Computed values

We ran r2SCAN on trigonal Y<sub>2</sub>HfAs<sub>3</sub> (space group No. 164) and found that its states at the Fermi level per eV per atom of its element (Y 4d) is 0.23, its states at the Fermi level per eV per atom of its element (Hf 5d) is 0.72, its states at the Fermi level per eV per atom of its element (As 4s) is 0.003 and its states at the Fermi level per eV per atom of its element (As 4p) is 0.080.
When tetragonal Mo<sub>2</sub>MnSnN (space group No. 123) is calculated with r2SCAN, the states at the Fermi level per eV per atom of its element (Mo 4d) is 0.86, the states at the Fermi level per eV per atom of its element (Mn 3d) is 0.46, the states at the Fermi level per eV per atom of its element (Sn 5s) is 0.036, the states at the Fermi level per eV per atom of its element (Sn 5p) is 0.13 and the states at the Fermi level per eV per atom of its element (N 2p) is 0.065.
We ran r2SCAN+rVV10 on rhombohedral MgInTe<sub>2</sub> (space group No. 166) and found that its states at the Fermi level per eV per atom of its element (In 5s) is 0.38, its states at the Fermi level per eV per atom of its element (In 5p) is 0.043, its states at the Fermi level per eV per atom of its element (Te 5s) is 0.007 and its states at the Fermi level per eV per atom of its element (Te 5p) is 0.23.
When tetragonal FePt<sub>5</sub>Cu<sub>2</sub> (space group No. 139) is calculated with r2SCAN, the states at the Fermi level per eV per atom of its element (Fe 3d) is 0.38, the states at the Fermi level per eV per atom of its element (Pt 5d) is 0.53 and the states at the Fermi level per eV per atom of its element (Cu 3d) is 0.20.
When monoclinic La<sub>6</sub>RhAu<sub>3</sub> (space group No. 14) is calculated with r2SCAN, the states at the Fermi level per eV per atom of its element (La 5d) is 1.13, the states at the Fermi level per eV per atom of its element (La 4f) is 0.11, the states at the Fermi level per eV per atom of its element (Rh 4d) is 0.14 and the states at the Fermi level per eV per atom of its element (Au 5d) is 0.062.
We ran r2SCAN+rVV10 on hexagonal K<sub>2</sub>Mo<sub>3</sub>As<sub>3</sub> (space group No. 187) and found that its states at the Fermi level per eV per atom of its element (Mo 4d) is 0.56, its states at the Fermi level per eV per atom of its element (As 4s) is 0.008 and its states at the Fermi level per eV per atom of its element (As 4p) is 0.33.
When orthorhombic Ca<sub>2</sub>Cu<sub>5</sub>Al<sub>5</sub> (space group No. 47) is calculated with r2SCAN, the states at the Fermi level per eV per atom of its element (Ca 3d) is 0.45, the states at the Fermi level per eV per atom of its element (Cu 3d) is 0.10 and the states at the Fermi level per eV per atom of its element (Al 3p) is 0.39.
We ran r2SCAN+rVV10 on tetragonal HfZrBi<sub>4</sub> (space group No. 97) and found that its states at the Fermi level per eV per atom of its element (Hf 5d) is 0.26, its states at the Fermi level per eV per atom of its element (Zr 4d) is 0.30, its states at the Fermi level per eV per atom of its element (Bi 6s) is 0.020 and its states at the Fermi level per eV per atom of its element (Bi 6p) is 0.17.